When CdI2-type SiS2 [P-3m1] (at 600 K) is calculated with r2SCAN+rVV10, the κL along a is 16 W/m-K, the phonon thermal conductivity along b is 16 W/m-K and the lattice thermal conductivity along the c axis is 1.5 W/m-K.